Simulation summary

vanadium(IV) sulfide (VS2), two-dimensional (2D) nanosheet, +2.4% in-plane biaxial strain
functional: LDA
electronic DOS in a window of about ±0.2 eV centered on the Fermi energy: 0.766 states/eV per atom
spin polarisation near the Fermi level: 0.77 %
largest local spin magnetic moment μ_spin: 0.131 μB
mean in-plane stress (σxx + σyy)/2 (negative in compression): 2.593 N/m

strontium aluminum zirconium oxide SrAl2ZrO6 (No. 155), at a pressure of 8 GPa
functional: PBEsol
unit-cell parameter a: 5.210 Å
c lattice constant: 12.55 Å
density ρ: 5.550 g/cm^3
mean distance to the closest neighbouring atom: 1.936 Å
shortest center-to-vertex distance in the Al coordination polyhedron: 1.838 Å
maximum first-shell bond length around aluminum: 1.928 Å

ordered VGe0.5Si1.5 (No. 5)
functional: PBEsol
min. optical phonon freq. at Γ (imag. as negative): 161.4 cm⁻¹

SnTe2 (Pa-3)
functional: PBEsol
cell volume per atom: 34.7 A^3/atom

yttrium vanadium manganese oxide YV4Mn3O12 (No. 12)
functional: PBE+U
net magnetization: 0.10 μB/atom

ordered Ga0.5Al0.5As0.5Sb0.5 (No. 160), at a pressure of 1 GPa
functional: PBE
remark: without LO-TO splitting
highest phonon wavenumber at q = 0 (without LO–TO splitting): 320 cm⁻¹

intermetallic TiTaRu2 (No. 123)
functional: PBE
electronic DOS in a window of about ±0.2 eV centered on the Fermi energy: 0.772 states/eV per atom
avg. Fermi velocity vF: 3.301 10⁵ m/s

wurtzite CdSe (P63mc)
functional: PBEsol
unit-cell parameter a: 4.296 Å
c lattice constant: 7.012 Å
density ρ: 5.672 g/cm^3
mean distance to the closest neighbouring atom: 2.629 Å
expt.: a = 6.05 Å, density 5684 kg/m³ (hexagonal, single crystal, 298 K)

cadmium manganese zinc sulfide CdMnZnS3 (No. 44)
functional: PBEsol
remark: not the ground state
E_f: -0.61 eV/atom

ordered W0.5Mo0.5O3 (No. 74), at a pressure of 1.5 GPa
functional: r2SCAN
unit-cell parameter a: 7.474 Å
lattice constant b: 7.475 Å
c lattice constant: 7.975 Å
density ρ: 5.603 g/cm^3
mean distance to the closest neighbouring atom: 1.810 Å
shortest center-to-vertex distance in the Mo coordination polyhedron: 1.721 Å

Cd3SnTe4 (P4/mmm)
functional: PBEsol
remark: doubtful: it includes the strain energy of another functional's geometry
E_f: -0.26 eV/atom

lanthanum scandium aluminum oxide La2ScAl3O9 (No. 65)
functional: PBE
maximum first-shell bond length around scandium: 2.668 Å